Crystal; Space group; Functional; Remark; Bulk modulus B [GPa]
Zr3Ir6Fe2Co; C2/m; PET-OMat-S (machine-learned potential); -; 215
ordered PtGa0.25Al0.75; P4/mmm; DFT-PBEsol; -; 200
WPtNi; P4/nmm; PET-OMat-S (machine-learned potential); -; 232
calcium thioaluminate (CaAl2S4); R-3m; HSE06+D3(BJ); -; 47
ordered FeAl1.5Ga0.5; C2; DFT-PBEsol; -; 158
Zr2IrNi3; R-3m; DFT-PBEsol; -; 209
Ag2Cu3Al2; C2/m; hybrid DFT (HSE06); -; 112
V2NiPt2Pd; Pmm2; SevenNet-0 (machine-learned potential); doubtful: it relaxed to a cell whose proportions differ from the given one's by over 8%; 211
Sc4Zr; I4/m; SevenNet-l3i5 (machine-learned potential); -; 65
Ti4Pt4SnSi3; P-43m; DFT (r2SCAN); -; 172
Ag2Au3Zn; P4/mmm; hybrid DFT (HSE06); -; 118
Cd3ZnS2Te2; R3m; DFT-PBEsol; -; 52
GaAl2Bi3; Imm2; DFT-PBEsol; -; 43
ordered HgAs1.5P0.5; Pc; PET-OMat-S (machine-learned potential); -; 41
BAl2N3; Cmc2_1; DFT-PBEsol; -; 247
ordered Ga0.8Al0.2As; I-4m2; PET-OMAD-S (machine-learned potential); -; 64